{"formula": "Li2AlGaI8", "sg": "C2", "xc": "HSE06", "remark": "doubtful: it includes the strain energy of another functional's geometry", "energy of mixing from LiGaI4 and LiAlI4 in the I-4 structure [meV/atom]": 0.025}